Computed values

At the BEEF-vdW level, ordered In0.25Ga0.75As (I-42m, #121) shows a calculated gap between the highest occupied and lowest unoccupied levels of 0.179 eV.